Calculated properties

Crystal	Space group	Case	Functional	Result
hexagonal diamond Si	P6_3/mmc	-1.5% isotropic strain within the (10-10) plane	DFT (r2SCAN)	energy relative to the unstrained cell 6.659 meV/atom; mean in-plane stress, positive in tension -3.610 GPa
GaBP2	P3m1	+3% biaxial strain in the (0001) plane, other dimensions held	DFT-PBE	energy relative to the unstrained cell 21.63 meV/atom; mean in-plane stress, positive in tension 6.662 GPa
CsAu	Pm-3m	-1.2% uniaxial strain along [001]	MACE-MPA-0 (machine-learned potential)	energy relative to the unstrained cell 0.301 meV/atom; uniaxial stress, positive in tension -0.192 GPa
galena (PbS)	-	+1.5% isotropic strain within the (111) plane	DFT-PBEsol	energy relative to the unstrained cell 2.830 meV/atom; mean in-plane stress, positive in tension 1.201 GPa
2H-SiC	-	+3% isotropic strain within the (0001) plane	PBEsol+D3(BJ)	energy relative to the unstrained cell 33.38 meV/atom; mean in-plane stress, positive in tension 16.34 GPa
w-AlN	-	-2.25% isotropic strain within the (0001) plane	PET-MAD-S 1.6+D3(BJ) (machine-learned potential)	energy relative to the unstrained cell 15.72 meV/atom; mean in-plane stress, positive in tension -11.34 GPa
β-cristobalite SiO2	I-42d	-1.5% isotropic strain within the (110) plane	optB88-vdW	energy relative to the unstrained cell 1.794 meV/atom; mean in-plane stress, positive in tension -1.316 GPa
ferroelectric NaNO2	-	+1.5% shear, axes [010] and [100]	DFT (r2SCAN)	energy relative to the unstrained cell 0.093 meV/atom; shear stress 0.137 GPa
cubic AlP	-	uniaxial strain ∥ [001]: +2.4%	PET-OMat-S (machine-learned potential)	energy relative to the unstrained cell 3.438 meV/atom; uniaxial stress, positive in tension 2.216 GPa
rock-salt BaTe	Fm-3m	+1% isotropic strain within the (110) plane	PET-OMat-S+D3(BJ) (machine-learned potential)	energy relative to the unstrained cell 1.470 meV/atom; mean in-plane stress, positive in tension 0.546 GPa
LiC	Immm	-0.8% isotropic strain within the (001) plane	PET-OMAD-S+D3(BJ) (machine-learned potential)	energy relative to the unstrained cell 0.583 meV/atom; mean in-plane stress, positive in tension -1.097 GPa
GeSi3	P-4m2	-1.6% isotropic strain within the (001) plane	Tersoff (force field)	energy relative to the unstrained cell 4.934 meV/atom; mean in-plane stress, positive in tension -2.413 GPa
NaNCO	R3m	-2% isotropic strain within the (11-20) plane	vdW-DF	energy relative to the unstrained cell 3.019 meV/atom; mean in-plane stress, positive in tension -1.430 GPa
zinc-blende GaAs	-	uniaxial strain ∥ [110]: +2.4%	GFN1-xTB (tight binding)	energy relative to the unstrained cell 3.151 meV/atom; uniaxial stress, positive in tension 1.723 GPa
Au2S	Pn-3m	biaxially strained by +2% in the (001) plane, cell otherwise fixed	PBEsol+D3	energy relative to the unstrained cell 10.05 meV/atom; mean in-plane stress, positive in tension 3.274 GPa
Ni3Si	Pm-3m	uniaxial strain ∥ [110]: -2.4%	GFN1-xTB (tight binding)	energy relative to the unstrained cell 1.293 meV/atom; uniaxial stress, positive in tension -1.586 GPa